| compound | space group | system | theory | result |
|---|---|---|---|---|
| S7SeSn2W2 | Cm | Se_Sn⁰ (next to 5 S and 1 Se), 36-atom supercell, referenced to the pure elements | r2SCAN | defect formation energy 1.88 eV |
| Co5Ga6Ni | - | (010)-oriented film, film thickness ~12 Å, {110}-oriented with respect to the parent cubic axes, Ru in place of the outermost Co | PBEsol | electronic DOS in a window of about ±0.2 eV centered on the Fermi energy 0.598 states/eV per atom |
| AgAl7 | Fm-3m | Sn substituting for Al (next to 2 Ag and 10 Al), 1 in 28 | LDA | electronic DOS in a window of about ±0.4 eV centered on the Fermi energy 0.354 states/eV per atom |
| SnPtS3Te | P3m1 | P substituting for S (site 2 of 3), 1 in 12 | r2SCAN+rVV10 | cell parameter a 3.700 Å; c-axis length 11.34 Å; average distance from the dopant site to its 3 nearest neighbors 2.406 Å; relative change in volume per atom -2.513 % |